DFT results

We ran r²SCAN on diffusion of niobium-site titanium via niobium vacancies in niobium (path: the lowest for long-range travel) (remark: a rival form or path lies close; an unconfirmed saddle; the same calculation in PBEsol missed its lab check) and found that its ΔP_min, lowest principal value of the transition-state elastic dipole tensor less the orientational average of the ground-state one (P > 0 for expansion) is -5.9 eV, its ΔP2 (ΔP1 ≤ ΔP2 ≤ ΔP3), principal values of the saddle-point elastic dipole minus the orientation-averaged ground-state dipole, positive = expansive is 1.9 eV and its maximum eigenvalue of the elastic dipole difference P_saddle − ⟨Pgs⟩, with ⟨ ⟩ the average over orientations (positive = expansive) is 2.1 eV.
When Ge migration by the interstitial mechanism in BN in F-43m (path: the lowest for long-range travel, charge +2) is calculated with r²SCAN (remark: a rival form or path lies close; not checked against measurements), the ΔP_min, lowest principal value of the transition-state elastic dipole tensor less the orientational average of the ground-state one (P > 0 for expansion) is -30.2 eV, the ΔP2 (ΔP1 ≤ ΔP2 ≤ ΔP3), principal values of the saddle-point elastic dipole minus the orientation-averaged ground-state dipole, positive = expansive is -6.1 eV and the maximum eigenvalue of the elastic dipole difference P_saddle − ⟨Pgs⟩, with ⟨ ⟩ the average over orientations (positive = expansive) is 37.6 eV.
We ran HSE06 on antimony hopping between interstitial positions in rutile tin dioxide (path: the lowest for long-range travel along one line, charge +3) (remark: not checked against measurements) and found that its ΔP_min, lowest principal value of the transition-state elastic dipole tensor less the orientational average of the ground-state one (P > 0 for expansion) is -22.1 eV, its ΔP2 (ΔP1 ≤ ΔP2 ≤ ΔP3), principal values of the saddle-point elastic dipole minus the orientation-averaged ground-state dipole, positive = expansive is 7.3 eV and its maximum eigenvalue of the elastic dipole difference P_saddle − ⟨Pgs⟩, with ⟨ ⟩ the average over orientations (positive = expansive) is 10.3 eV.
When Hf migration by the vacancy mechanism in cubic Y2O3 in Ia-3 (path: the lowest for long-range travel, on Y's site, paired with a vacancy of Y, charge -2) is calculated with HSE06 (remark: a rival form or path lies close; not checked against measurements), the ΔP_min, lowest principal value of the transition-state elastic dipole tensor less the orientational average of the ground-state one (P > 0 for expansion) is -4.4 eV, the ΔP2 (ΔP1 ≤ ΔP2 ≤ ΔP3), principal values of the saddle-point elastic dipole minus the orientation-averaged ground-state dipole, positive = expansive is 8.4 eV and the maximum eigenvalue of the elastic dipole difference P_saddle − ⟨Pgs⟩, with ⟨ ⟩ the average over orientations (positive = expansive) is 16.9 eV.
When C migration by the interstitial mechanism in Ni in Fm-3m (path: the lowest for long-range travel) is calculated with PBEsol (remark: the same calculation in RPBE missed its lab check), the ΔP_min, lowest principal value of the transition-state elastic dipole tensor less the orientational average of the ground-state one (P > 0 for expansion) is 2.9 eV, the ΔP2 (ΔP1 ≤ ΔP2 ≤ ΔP3), principal values of the saddle-point elastic dipole minus the orientation-averaged ground-state dipole, positive = expansive is 4.1 eV and the maximum eigenvalue of the elastic dipole difference P_saddle − ⟨Pgs⟩, with ⟨ ⟩ the average over orientations (positive = expansive) is 4.1 eV.
When Sb migration by the interstitial mechanism in HfSiO4 in I41/amd (path: the lowest for long-range travel along one line, charge +3) is calculated with r²SCAN (remark: a rival form or path lies close; not checked against measurements), the ΔP_min, lowest principal value of the transition-state elastic dipole tensor less the orientational average of the ground-state one (P > 0 for expansion) is -6.9 eV, the ΔP2 (ΔP1 ≤ ΔP2 ≤ ΔP3), principal values of the saddle-point elastic dipole minus the orientation-averaged ground-state dipole, positive = expansive is -5.7 eV and the maximum eigenvalue of the elastic dipole difference P_saddle − ⟨Pgs⟩, with ⟨ ⟩ the average over orientations (positive = expansive) is 0.0 eV.
When sulfur hopping between interstitial positions in zinc oxide (path: the lowest for long-range travel, charge 0) is calculated with PBEsol (remark: a rival form or path lies close; not checked against measurements), the ΔP_min, lowest principal value of the transition-state elastic dipole tensor less the orientational average of the ground-state one (P > 0 for expansion) is -1.9 eV, the ΔP2 (ΔP1 ≤ ΔP2 ≤ ΔP3), principal values of the saddle-point elastic dipole minus the orientation-averaged ground-state dipole, positive = expansive is -1.6 eV and the maximum eigenvalue of the elastic dipole difference P_saddle − ⟨Pgs⟩, with ⟨ ⟩ the average over orientations (positive = expansive) is 5.1 eV.
We ran r²SCAN on antimony hopping between interstitial positions in tetragonal germanium dioxide (path: the lowest for long-range travel, charge +3) (remark: a rival form or path lies close; not checked against measurements) and found that its ΔP_min, lowest principal value of the transition-state elastic dipole tensor less the orientational average of the ground-state one (P > 0 for expansion) is -18.6 eV, its ΔP2 (ΔP1 ≤ ΔP2 ≤ ΔP3), principal values of the saddle-point elastic dipole minus the orientation-averaged ground-state dipole, positive = expansive is 1.8 eV and its maximum eigenvalue of the elastic dipole difference P_saddle − ⟨Pgs⟩, with ⟨ ⟩ the average over orientations (positive = expansive) is 12.1 eV.
We ran PBEsol on Al migration by the interstitial mechanism in zinc-blende ZnS in F-43m (path: the lowest for long-range travel, charge +1) (remark: a rival form or path lies close; not checked against measurements) and found that its ΔP_min, lowest principal value of the transition-state elastic dipole tensor less the orientational average of the ground-state one (P > 0 for expansion) is -1.6 eV, its ΔP2 (ΔP1 ≤ ΔP2 ≤ ΔP3), principal values of the saddle-point elastic dipole minus the orientation-averaged ground-state dipole, positive = expansive is -0.1 eV and its maximum eigenvalue of the elastic dipole difference P_saddle − ⟨Pgs⟩, with ⟨ ⟩ the average over orientations (positive = expansive) is 8.2 eV.